DFT results

According to TASK, Ge3SiO8 (space group Cmmm) (+1% biaxial strain in the (001) plane) has a hole mass (harmonic mean over directions) of 1.331 m_e. According to DFT-PBE, Li2Ge2O5 (space group Ccc2) (on the lattice of Li2Si2O5) has a hole mass (harmonic mean over directions) of 2.774 m_e. According to DFT (LDA), TiO₂-II (-0.5% uniaxial strain along [001]) has a hole mass (harmonic mean over directions) of 1.455 m_e, an energy relative to the unstrained cell of 0.245 meV/atom and a uniaxial stress, positive in tension of -1.356 GPa. Experiment gives unstrained TiO2 (anatase, I41/amd) a hole mass of 0.8 m_e. At the DFT-r2SCAN level, Li₃Ag₂F₅ (space group Immm, #71) (+1.6% biaxial strain in the (001) plane, other dimensions held) shows a hole mass (harmonic mean over directions) of 2.535 m_e.